{"compound": "ordered Sr2Zn0.5Cd0.5Bi2", "space_group": "Cm", "system": "(001) in-plane biaxial strain of +2.4%", "method": "PBEsol", "remark": "doubtful: the gap is so narrow that the bands may be crossed or inverted", "theoretical lowest direct bandgap [eV]": 0.232}